Calculated properties

| Formula | System | Theory | Remark | Result |
|---|---|---|---|---|
| α-quartz SiO₂ | pair made of a substitutional tin impurity at the silicon site and a sodium interstitial (Sn_Si–Naᵢ), charge +1, atom: Sn with 4 O at 1.91 to 1.94 Å, part of the defect | r2SCAN ΔSCF | such values missed their lab check, which had only other elements | Sn 3d core-level binding energy shift relative to substitutional Sn on the Si site in charge state 0 0.94 eV; initial-state component of the Sn 3d XPS chemical shift, referenced to tin substituting for silicon in the 0 charge state 0.96 eV; final-state contribution to the Sn 3d core-level shift relative to Sn on the Si site in charge state 0 -0.02 eV |
| m-HfO₂ | pair made of a substitutional tin impurity at the hafnium site and the oxygen vacancy (Sn_Hf–V_O), charge -2, on the O site with 3 Hf at 2.04 to 2.14 Å, atom: Sn with 4 O at 2.16 to 2.60 Å, part of the defect | PBEsol ΔSCF on r2SCAN geometries | such values missed their lab check, which had only other elements | Sn 3d core-level binding energy shift relative to substitutional Sn on the Hf site in charge state 0 -2.75 eV |
| InP | pair made of a substitutional oxygen impurity at the phosphorus site and a substitutional tin impurity at the indium site (O_P–Sn_In), charge 0, atom: Sn with 3 P at 2.61 Å and 1 O at 3.09 Å, part of the defect | HSE06 ΔSCF on r2SCAN geometries | such values missed their lab check, which had only other elements; one k-point can split like atoms by about 0.3 eV | Sn 3d core-level binding energy shift relative to substitutional Sn on the In site in charge state +1 -1.25 eV |